First-principles data

compound & space group & system & method & defect formation energy [eV] \\
\hline
ordered WS$_{0.5}$Se$_{1.5}$ & P3m1 & neutral hydrogen interstitial (H$_{\mathrm{i}}$), 24-site supercell, all Δμ = 0 relative to the elemental phases & PBE+D3(BJ) & 1.04 \\